Calculated properties

According to HSE06 (relaxed in HSE06), H at an interstitial site in amorphous In-Al oxide (In:Al = 2:1 at. ratio) (E_F at the CBM, referenced to ½H2) (remark: a learned potential made the glass; not checked against measurements; some of its traps are shallow in r2SCAN, and may ionise in a larger cell) has a standard deviation over sites of the formation energy (charge -1) of 0.41 eV.
According to DD-PBE0, V_O in amorphous In-Mg-O (In:Mg = 5:1 at. ratio) (E_F at the CBM, referenced to ½O2) (remark: a learned potential made the glass; not checked against measurements) has a standard deviation over sites of the formation energy (charge +2) of 0.75 eV.
According to HSE06 (relaxed in HSE06), V_OH defect (one H inside an O vacancy) in a-In-W-Zn-O with In:W:Zn = 3:1:2 (E_F at the CBM, chemical potentials referenced to ½O2 and ½H2) (remark: a learned potential made the glass; not checked against measurements; single trapped electrons weren't searched, and may be lower in hybrids) has a standard deviation over sites of the formation energy (charge +1) of 0.25 eV.